Calculated properties

| Crystal | Symmetry | System | Theory | Remark | Result |
|---|---|---|---|---|---|
| MgAl₂H₈ (magnesium alanate) | - | nanosheet, in-plane strain: +1.5%, biaxial | LAK | - | electron effective mass 0.40 electron masses |
| Al1 B1 N2 | R3m | at a pressure of 5 GPa | PBEsol | - | lowest optical phonon at the zone centre (negative if imaginary) 299.9 cm⁻¹; mean electronic relative permittivity 4.856; long-wavelength refractive index (mean over directions) 2.204; birefringence (extraordinary less ordinary index) -0.009 |
| As1 In2 Sb1 | P4̄m2 | - | r²SCAN+rVV10 | doubtful: it includes the strain energy of another functional's geometry | formation energy -0.2 eV per atom |
| tantalum titanium oxide TaTi₃O₈ | C222 | - | PBE | doubtful | density of states within about 0.4 eV of the Fermi level 0.367 states/eV per atom; spin polarisation near the Fermi level 27.91 % |